We ran LDA+U on sodium chromite (NaCrO2) (C2/m) (on the lattice of CuCrO2) and found that its largest local magnetic moment (spin contribution) is 2.644 μ_B.

We ran DFT (PBE) on ZrVSe4 (zirconium vanadium selenide) (P4/mmm) and found that its largest local magnetic moment (spin contribution) is 2.423 μ_B.

We ran DFT (r2SCAN) on Ca2LaMn4O8 (Amm2) and found that its largest local magnetic moment (spin contribution) is 4.120 μ_B.

When CrCsP2Se7 (C2) (+1% uniaxial strain along [100]) is calculated with HSEsol, the largest local magnetic moment (spin contribution) is 3.164 μ_B.

We ran DFT (PBEsol) on the Mn-Ru-Co compound MnRu2Co (P3m1) (remark: doubtful) and found that its largest local magnetic moment (spin contribution) is 0.550 μ_B.

When CoFeF2Cl2 (Cmmm) is calculated with rSCAN, the largest local magnetic moment (spin contribution) is 3.626 μ_B.

When Mo4InSe8 (molybdenum indium selenide) (F-43m) (+1.5% uniaxial strain along [110]) is calculated with DFT (PBEsol) (remark: doubtful: the cells may differ in a second way, such as a distortion that only some of them made, so their differences needn't come from the stated change), the largest local magnetic moment (spin contribution) is 0.192 μ_B, the energy relative to the unstrained structure is -1.689 meV/atom and the axial stress under uniaxial loading (tensile positive) is 0.781 GPa.

We ran DFT (PBE) on the Ta-Fe-Pd compound Ta2Fe3Pd (P63/mmc) and found that its largest local magnetic moment (spin contribution) is 1.660 μ_B.